First-principles data

1. W4SSe7 [#6], (001)-plane biaxial strain: +1%, cell clamped out of plane: PBE+D3(BJ) (remark: doubtful) conduction-band effective mass 0.49 m₀
2. Sc2Ge2Te5 [#164], +1% biaxial strain parallel to (11-20): DFT-LDA (remark: doubtful) conduction-band effective mass 0.45 m₀